Computed values

Calculations on Na$_{6}$CS in P$\bar{6}$m2 with GGA-PBE (remark: doubtful: it includes the strain energy of another functional's geometry) yield an energy of formation of 0.13 eV per atom.